Simulation summary

Compound; Space group; Functional; Volume per atom [A^3/atom]
Ba2MgMo4O10(SeO3)4; P1; r2SCAN+U; 15.4
As2CaNSr3; Immm; r2SCAN+rVV10; 26.4
GeK2SSe2; C2/m; r2SCAN+rVV10; 29.9
H4Li6O; Cmcm; r2SCAN; 8.2
rubidium thallium protactinium iodide (Rb2TlPaI8); P-1; r2SCAN+rVV10; 45.4
potassium lanthanum praseodymium oxide (K3La2PrO6); C2/m; r2SCAN; 18.4
MnPt9Zn2; P4/mmm; r2SCAN; 14.8
thallium gold neptunium sulfide (TlAuNpS3); Cmcm; r2SCAN; 25.5
YCm5N6; C2/m; r2SCAN; 15.8
RaHCl; P4/nmm; r2SCAN+rVV10; 25.0
intermetallic RuRh2Al3; P4/mmm; r2SCAN; 13.2
Na6ZnO4; P63mc; r2SCAN; 13.0